Simulation summary

* hematite (Fe<sub>2</sub>O<sub>3</sub>), (10-11) slab, top layer O, then Fe: r2SCAN+U displacement of surface oxygen atoms away from the middle of the slab 0.02 Å
* wurtzite GaN (P6<sub>3</sub>mc, hexagonal), As<sub>N</sub>–Li<sub>Ga</sub> complex: HSE06 hybrid DFT (remark: As_N–Li_Ga can rearrange into a lower defect; shallow levels aren't counted) min. stable charge state -2 e
* SrRh<sub>2</sub>O<sub>6</sub>(0001) surface (P-31m, trigonal), top layer a half-occupied layer of Sr, then 3 O: r2SCAN meta-GGA displacement of surface strontium atoms away from the middle of the slab -0.53 Å
* In<sub>x</sub>Al<sub>1−x</sub>P (x = 0.892) (F-43m, cubic), random mixed crystal: r2SCAN+rVV10 heat of formation -0.39 eV/atom